Simulation summary

[r2SCAN ΔSCF on r2SCAN+rVV10 geometries] bare monoclinic ZrO2(-111), surface Zr atom (bonded to 6 O, and to O of the adsorbate; 1.3 Å below the adsorbate-free surface's top heavy atom; one of 2 alike) beside reacted HCOOH (split into CHO2 (on Zr) and H (on O)), coverage 0.75 per nm² (remark: its lab check passed, but had no case like this; its calibration, in a metal, may not carry over; other products may be lower; less sure for a transition metal in a compound): Zr 3d5/2 BE (vs. E_vac of the adsorbate-free surface, one-point calibration to experiment) = 186.81 eV